DFT results

| formula | symmetry | case | method | remark | energy of substitution [eV] |
|---|---|---|---|---|---|
| La2Ir4NiGe3 | P-4m2 | Au substituting for Ir (site 1 of 3), 1 in 12 | PET-OMAD-S (machine-learned potential) | - | 0.73 |
| SrRuTeO6 | P312 | F substituting for O, 1 in 18 | N12 | doubtful: it includes the strain energy of another functional's geometry | -0.97 |
| Hf3Zr4N7 | R3 | Se substituting for N (site 2 of 3), 1 in 14 | SCAN | doubtful: it includes the strain energy of another functional's geometry | 4.63 |
| InAlAsSb | P3m1 | lead substituting for indium (PbIn) (next to 1 As and 3 Sb), 1 in 8 | PET-OMat-S (machine-learned potential) | - | 0.77 |
| SnSi13 | Imm2 | Ga substituting for Si (site 1 of 7), 1 in 26 | r2SCAN+SOC | doubtful: it includes the strain energy of another functional's geometry | 0.59 |
| Sc3In | Pm-3m | Sn substituting for In, 1 in 8 | SevenNet-0 (machine-learned potential) | - | -0.64 |
| HfZrIr₄Zn₂ | P4/mmm | tantalum substituting for zirconium (TaZr), 1 in 4 | r2SCAN meta-GGA | - | 0.72 |
| Y3Si4 | Cmcm | Ga substituting for Si (next to 2 Si), 1 in 16 | DFT (PBEsol) | - | 0.50 |
| TiRh7 | Fm-3m | Mg substituting for Ti, 1 in 4 | r2SCAN+SOC | doubtful | 1.28 |
| D022 TaPd₃ | - | rhodium substituting for tantalum (RhTa), 1 in 9 | r2SCAN meta-GGA | - | 1.83 |
| TaFeGe | P6₃mc | molybdenum substituting for tantalum (MoTa), 1 in 12 | r2SCAN+rVV10 | doubtful: it includes the strain energy of another functional's geometry | 0.81 |
| Sn3Ge2 | Cm | Sb substituting for Ge (next to 3 Ge and 1 Sn), 1 in 12 | DFT (PBEsol) | doubtful | 0.23 |